dissociative electron ionization of gaseous Ga(OAc) to rearranged OAc⁺ + Ga + 2e⁻ by B2GP-PLYP-D3(BJ)//ωB97X-D3(BJ) (remark: not checked against measurements) -> 0 K thermochemical threshold energy 12.34 eV